{"formula": "Ca5Ge2P6", "sg": "Pbam, no. 55", "xc": "r2SCAN", "elastic constant (C11) [GPa]": 117, "elastic constant (C12) [GPa]": 22.9, "elastic constant (C13) [GPa]": 18.2, "elastic constant (C22) [GPa]": 116, "elastic constant (C23) [GPa]": 31.4, "elastic constant (C33) [GPa]": 125}
{"formula": "IrPtSn2", "sg": "P-3m1, no. 164", "xc": "r2SCAN", "elastic constant (C11) [GPa]": 203, "elastic constant (C12) [GPa]": 143, "elastic constant (C13) [GPa]": 104, "elastic constant (C33) [GPa]": 322, "elastic constant (C44) [GPa]": 80.5, "elastic constant (C14) [GPa]": 3.1}
{"formula": "H10Mn3N4O2S8Sb4", "sg": "P-1, no. 2", "xc": "r²SCAN+rVV10", "elastic constant (C11) [GPa]": 43.3, "elastic constant (C12) [GPa]": 15.8, "elastic constant (C13) [GPa]": 18.8, "elastic constant (C22) [GPa]": 74.1, "elastic constant (C23) [GPa]": 24.6, "elastic constant (C33) [GPa]": 56.2}
{"formula": "MgSc6Zn5", "sg": "Immm, no. 71", "xc": "r2SCAN", "elastic constant (C44) [GPa]": 66.7, "elastic constant (C55) [GPa]": 27.0, "elastic constant (C66) [GPa]": 70.9}
{"formula": "GaIrS3", "sg": "P2_1/m, no. 11", "xc": "r²SCAN+rVV10", "elastic constant (C11) [GPa]": 130, "elastic constant (C12) [GPa]": 46.2, "elastic constant (C13) [GPa]": 21.5, "elastic constant (C22) [GPa]": 175, "elastic constant (C23) [GPa]": 17.7, "elastic constant (C33) [GPa]": 40.3}
{"formula": "FeSiTa", "sg": "Pnma, no. 62", "xc": "r2SCAN", "elastic constant (C44) [GPa]": 142, "elastic constant (C55) [GPa]": 112, "elastic constant (C66) [GPa]": 169}
{"formula": "Sr2Te6Tl3U", "sg": "C2/m, no. 12", "xc": "r²SCAN+rVV10", "elastic constant (C11) [GPa]": 49.9, "elastic constant (C12) [GPa]": 15.3, "elastic constant (C13) [GPa]": 22.5, "elastic constant (C22) [GPa]": 48.4, "elastic constant (C23) [GPa]": 20.3, "elastic constant (C33) [GPa]": 45.4}
{"formula": "MoO4Tl2", "sg": "C2, no. 5", "xc": "r2SCAN", "elastic constant (C44) [GPa]": 10.9, "elastic constant (C55) [GPa]": 10.5, "elastic constant (C66) [GPa]": 8.7, "elastic constant (C15) [GPa]": -1.3, "elastic constant (C25) [GPa]": -1.0, "elastic constant (C35) [GPa]": -3.4}